Calculated properties

Formula & Space group & System & Functional & Result & expt. \\
\hline
Cs2TlAsTe3 & P213 & - & HSE06 & computed smallest direct gap 1.93 eV & - \\
cubic ordered In0.5Ga0.5F3 & No. 225 & - & HSE06 with spin-orbit coupling where it matters, at 300 K & density of states effective mass for electrons mde with the HSE06 hybrid functional 0.43 mₑ & - \\
monoclinic Ba2LaLuAl2O8 & No. 4 & temperature: 600 & Boltzmann equation in PET-MAD, on a structure that the potential relaxed and DFT didn't & relative coherence contribution to the lattice thermal conductivity at 600 K (BTE, machine-learned potential) 60.03 %; τ_4ph⁻¹/τ_tot⁻¹ for heat-carrying phonons at T = 600 K (machine-learned potential, Boltzmann equation) 13.1 %; phonon mean free path at 50% cumulative lattice thermal conductivity at 600 K (BTE, machine-learning potential) 3.4 nm; lattice thermal conductivity along the a axis at 600 K from the Boltzmann transport equation with a machine learning interatomic potential 0.98 W m⁻¹ K⁻¹; phononic thermal conductivity κph parallel to the crystallographic b axis at 600 K from the BTE with a machine learning potential (MLP) 0.99 W m⁻¹ K⁻¹; c-axis κ_lat at 600 K from Boltzmann transport with a machine-learned force field 1.14 W m⁻¹ K⁻¹ & - \\
monoclinic KVCl6 & No. 15 & (10-1) slab & r2SCAN & surface formation energy 0.1 J m⁻² & - \\
NaBi3S5 & C2/c & - & r2SCAN+rVV10 & lowest optic-mode frequency ω_opt,min 38 1/cm; highest zone-centre phonon wavenumber with the longitudinal-optical (LO) correction 273 1/cm & - \\
trigonal Ta9IrSb2 & No. 147 & - & r2SCAN+rVV10 & G-modulus 100 GPa; Young's modulus of elasticity 260 GPa & - \\
PbCu2O3 & Pmmn & - & r2SCAN+U+rVV10 & bulk modulus B0 52 GPa & - \\
rhombohedral Pt2MoO4 & No. 166 & - & r2SCAN & theoretical density 9.94 g/cc; energy relative to competing phases 166 meV/atom; crystal binding energy relative to isolated atoms 5.21 eV per atom; electronic density of states at the Fermi level N(EF) 0.12 per eV per atom & - \\
hexagonal Ti2GaN & No. 194 & - & r2SCAN & theoretical density 5.78 g/cc; energy relative to competing phases -42 meV/atom; crystal binding energy relative to isolated atoms 5.57 eV per atom; electronic density of states at the Fermi level N(EF) 0.41 per eV per atom & density 5.75 g/cm³ (hexagonal, calculated from lattice parameters) \\
orthorhombic Be2AsN3 & No. 44 & temperature: 300 & r2SCAN & max. principal κL (300 K, BTE, r2SCAN) 197.13 W m⁻¹ K⁻¹; isotopically pure average lattice thermal conductivity at room temperature (r2SCAN, BTE) 123.93 W m⁻¹ K⁻¹; r2SCAN BTE 4ph share of heat-carrying phonon scattering at room temperature 2.0 %; κ-weighted median phonon MFP (r2SCAN, BTE, 300 K) 167.9 nm; lattice thermal conductivity along the a axis at room temperature from the Boltzmann transport equation with r2SCAN 197.13 W m⁻¹ K⁻¹; phonon thermal conductivity along b at room temperature from r²SCAN Boltzmann transport calculations 88.08 W m⁻¹ K⁻¹ & - \\
tetragonal HfO2 & No. 87 & - & PBE0 & computed VBM–CBM gap 6.8 eV & HfO2 (monoclinic, P21/c): band gap 5.7 eV \\
Re2RuOs & P-6m2 & - & r2SCAN & G-modulus 229 GPa; Young's modulus of elasticity 574 GPa & - \\